DFT results

Within SevenNet-l3i5 (machine-learned potential), Ti4CoCu8Al3 [P4/mmm] (at 8 GPa) is found to have a volume of 13.0 Å³/atom.